Simulation summary

Formula	Space group	System	Functional	Remark	Result
Hf2MnRh	Fm-3m	(110) surface, 9.0 Å film	DFT-PBEsol	-	total magnetic moment per atom 0.28 μB/atom
Ge2LaPdSi (100)	I4mm	6.7 Å slab	PET-OMAD-S (machine-learned potential)	-	surface energy σ 0.79 J/m²
Y5Ir4In intermetallic	P4/mmm	(110) slab, 4.7 Å slab	N12	-	work function Φ 2.90 eV
rutile MoO2 (101)	-	7.8 Å slab	DFT (LDA)	doubtful: it includes the strain energy of another functional's geometry	surface energy σ 0.88 J/m²
Hf2Ga5	P4/mbm	-	MACE-MPA-0 (machine-learned potential)	-	G_H 42.43 GPa; E_VRH 107.0 GPa; elastic tensor component C11 123.7 GPa; elastic tensor component C12 39.79 GPa; elastic tensor component C13 57.36 GPa; elastic tensor component C33 116.7 GPa
La2Cu4AlSn3 intermetallic	C222	-	OFR2	-	electronic DOS in a window of about ±0.4 eV centered on the Fermi energy 0.397 states/eV per atom
iridium copper oxide IrCuO4	I41md	-	MACE-MPA-0 (machine-learned potential)	-	volume per atom 10.7 Å³ per atom
Mg3Y3IrZn2 intermetallic	P-62m	(10-10) slab, 18.5 Å slab	optB88-vdW	doubtful: it includes the strain energy of another functional's geometry	surface energy σ 1.15 J/m²
YPtAu2 intermetallic	I-4m2	neutral Au monovacancy (site 2 of 2), vs. pure elements, 36 atoms/cell	SevenNet-0 (machine-learned potential)	-	defect formation enthalpy ΔH_f 0.52 eV
lead zinc telluride PbZnTe2	P3m1	2D slab, 1L nanosheet	r2SCAN+D3(BJ)	doubtful	electron affinity (EA) 4.08 eV
zirconium indium antimonide ZrInSb2	Amm2	(010) slab, 7.9 Å slab	SCAN+rVV10	doubtful: it includes the strain energy of another functional's geometry	surface energy σ 1.00 J/m²
NiAgCu5 intermetallic	I4mm	(100) slab, 6.6 Å slab	DFT-HSE06	doubtful	work function Φ 4.21 eV
Ba7F12Cl2	P-6	neutral Cl vacancy (15-fold site), 42-atom cell	DFT-r2SCAN	-	theoretical widest DOS gap near the Fermi level E_F 4.739 eV; theoretical energy of the lowest unoccupied state relative to the highest occupied state 0.985 eV
LaNRh2Si2	I4/mmm	P atom occupying a N lattice site, substitution level 1/5	r2SCAN+rVV10	doubtful: it includes the strain energy of another functional's geometry	substitutional energy 2.25 eV
Co2Ag2Cu intermetallic	C2/m	(001) slab, 16.6 Å slab	DFT-PBEsol	-	work function Φ 4.48 eV
spinel ZnGa2O4	Fd-3m	Zr substituting for Ga, 1 in 8	DFT-r2SCAN	-	a 8.462 angstrom; average distance from the dopant site to its 6 nearest neighbors 2.103 angstrom; volume change per atom 4.897 %
AsCaHMn	P4/nmm	-	PBEsol+SOC	-	total magnetic moment per atom 0.42 μB/atom
C2GeInSc4 (11-20)	P-6m2	4.9 Å slab	DFT-PBEsol	-	work function Φ 3.23 eV
Ag2PdSnF8	P-1	(110) surface, 7.5 Å film	DFT-r2SCAN	-	VBM depth below vacuum 6.88 eV
AgAuBa4N2Rh2	I4/mmm	-	optB88-vdW	-	formation energy -0.64 eV per atom
CsC	Pnma	(010) surface, 9.8 Å film	DFT-r2SCAN	doubtful: the cells may differ in a second way, such as a distortion that only some of them made, so their differences needn't come from the stated change	surface energy σ 0.22 J/m²
PtS2Se2Sn	Cm	-	HISS	-	theoretical min. direct gap 2.195 eV; directionally averaged hole effective mass (harmonic mean) 0.471 m_0
chromium carbide Cr2C	I4/mcm	-	DFT-PBEsol	-	volume per atom 8.7 Å³ per atom
Mg2LaZn2 intermetallic	-	(100)-oriented film, about 9 Å thick, orientation given in the ordered crystal's axes, with scandium in place of the outermost lanthanum	LDA+SOC	-	work function Φ 3.75 eV
Cu2GeSSe2 (010)	Imm2	11.5 Å slab	BLYP	doubtful: it includes the strain energy of another functional's geometry	surface energy σ 0.12 J/m²
copper vanadium sulfide Cu3VS4	I-42m	neutral Cu-on-vanadium antisite defect, vs. pure elements, 32 atoms/cell	PET-OMat-S (machine-learned potential)	-	defect formation enthalpy ΔH_f 2.73 eV
lanthanum tantalum oxide LaTaO4	Cmc21	Mo atom occupying a La lattice site, substitution level 1/4	B3PW91	-	theoretical energy of the lowest unoccupied state relative to the highest occupied state 2.389 eV; net spin magnetic moment per cell 3 μ_B; largest local magnetic moment (spin contribution) 2.502 μ_B
Mg2Cd5HgS8	Fmm2	-	DFT-HSE06	-	mean bond length at the Hg site for 4-fold coordination 2.565 angstrom
ordered Sb2Se0.5Te2.5	-	2D slab	HSE06@PBE	-	VBM depth below vacuum 5.01 eV
Mg4PdPtCu6 intermetallic	R-3m	-	DFT-PBEsol	-	formation energy -0.32 eV per atom
SbSe2	-	Bi atom occupying a Sb lattice site in a sheet, substitution level 1/12	DFT-HSE06	-	work function Φ 5.48 eV
Sc4Ru3Pd	P4/mmm	neutral Ru vacancy (site 2 of 3), 32-atom cell, from the pure elements	DFT (LDA)	doubtful: it includes the strain energy of another functional's geometry	defect formation enthalpy ΔH_f 1.06 eV